First-principles data

| crystal | case | theory | result |
|---|---|---|---|
| third intermediate of the wet etch of SiO2 by aqueous HF2⁻, for cleavage of the Si-O bond of the cluster SiF3-OSi(OH)3 | 4 further explicit waters, etchant at 1 mol/L, associative path; at this point: adduct | B3LYP-D4/C-PCM | distance between the central Si and the leaving O 1.912 Å |
| third transition state in the aqueous cleavage of the Si-O bond of SiF3-OAl(OH)2(H2O) (a cluster model of a silicate of Al) by water | 3 further explicit waters, in pure water, associative path; at this point: Si-O breaks | B3LYP-D4/C-PCM | distance between the central Si and the leaving O 2.718 Å; modulus of the imaginary frequency ω_i 47 cm⁻¹ |
| the first intermediate in the aqueous cleavage of the Si-O bond of Si(OH)2F-OSi(OH)3 (a cluster model of SiO2) by HF | 1 further explicit water, etchant at 1 mol/L, associative path; at this point: adduct | B3LYP-D4/C-PCM | distance between the central Si and the leaving O 1.675 Å |
| the second intermediate in the aqueous cleavage of the Si-O bond of Si-OH at a corner of the cage Si4O6, whose other corners bear H (a cluster model of SiO2) by water | 3 further explicit waters, in pure water, associative path; at this point: adduct | B3LYP-D4/C-PCM | distance between the central Si and the leaving O 1.772 Å |
| first transition state in the aqueous cleavage of the Si-O bond of SiF-O at a corner of the cube Si8O12, whose other corners bear H (a cluster model of SiO2) by OH⁻ | 3 further explicit waters, etchant at 1 mol/L, associative path; at this point: Si-O forms | B3LYP-D4/C-PCM | distance between the central Si and the leaving O 1.616 Å; modulus of the imaginary frequency ω_i 86 cm⁻¹; length of the partially formed Si-O bond 2.755 Å; angle of the bond being formed to the leaving-group bond 78 degrees |
| SiF3-OZr(OH)3(aq) | initial state, bond at the dash not yet attacked | B3LYP-D4/C-PCM | distance between the central Si and the leaving O 1.564 Å |
| second intermediate in the aqueous cleavage of the Si-O bond of Si(OH)2F-OH by H3PO4 with H3O⁺ | 3 further explicit waters, etchant at 1 mol/L, its parts already together, associative path; at this point: adduct | B3LYP-D4/C-PCM | distance between the central Si and the leaving O 1.664 Å |
| third transition state in the aqueous cleavage of the Si-O bond of Si(OH)3-OH by HF | 4 further explicit waters, etchant at 1 mol/L, associative path; at this point: Si-O breaks | B3LYP-D4/C-PCM | distance between the central Si and the leaving O 2.342 Å; modulus of the imaginary frequency ω_i 89 cm⁻¹ |